## ZnInAsTe [R3m], (11-20) surface, ending in ZnInAsTe over ZnInAsTe, from the bulk band edges
r2SCAN+rVV10 results
ionization potential (IP): 5.24 eV

## Sr4Ti3IrO12 [P4/m], (001) surface, ending in Sr2O2 over TiIrO4, from the bulk band edges
hybrid DFT (HSE06) results
ionization potential (IP): 3.52 eV

## Y2AlCrO6 [P21/c], (11-3) surface, ending in O over 3 O, from the bulk band edges
r2SCAN+U results
ionization potential (IP): 5.97 eV

## Bi3InMo2O12(010) surface [C2/c], top layer 4 O, then 2 Mo, Bi, 4 O (out of 6 O), 2 O (out of 6 O), 2 Bi, In and 2 O, from the bulk band edges
DFT (r2SCAN) results
ionization potential (IP): 8.56 eV

## SrTi(PO4)2(101) surface [C2/m], top layer 2 O, then 2 O and P, from the bulk band edges
DFT (r2SCAN) results
ionization potential (IP): 7.91 eV

## Hf3TiO8(010) surface [P-1], top layer 2 O, then O, from the bulk band edges
hybrid DFT (HSE06) results
ionization potential (IP): 8.45 eV

## barium platinate(10-10) surface [P63mc], top layer Ba, then O, from the bulk band edges
hybrid DFT (HSE06) results
ionization potential (IP): 4.63 eV

## Ga2S3 [Imm2], (010) surface, ending in GaS over S, from the bulk band edges
hybrid DFT (HSE06) results
ionization potential (IP): 6.80 eV